Simulation summary

- Ga2CO (space group R3m), (11-20) surface plane, film thickness 8.2 Å: MACE-MPA-0 (machine-learned potential) surface energy 0.81 J/m2